DFT results

Compound  Symmetry  Theory  Result
C14H15IO4S  P-1  r2SCAN+rVV10  number of electrons in occupied 2p states per C atom 2.8; carbon 2p band centre (filled states only, valence band top at zero) -5.06 eV; number of electrons in occupied 1s states per H atom 0.7; hydrogen 1s band centre (filled states only, valence band top at zero) -5.32 eV; number of electrons in occupied 2p states per O atom 4.5; oxygen 2p band centre (filled states only, valence band top at zero) -4.16 eV
ordered Rb₀.₅K₀.₅TlO  Cm  r2SCAN meta-GGA  number of electrons in occupied 4p states per Rb atom 5.9; rubidium 4p band centre (filled states only, valence band top at zero) -11.07 eV; number of electrons in occupied 3p states per K atom 5.9; potassium 3p band centre (filled states only, valence band top at zero) -13.78 eV; number of electrons in occupied 6s states per Tl atom 1.5; thallium 6s band centre (filled states only, valence band top at zero) -4.46 eV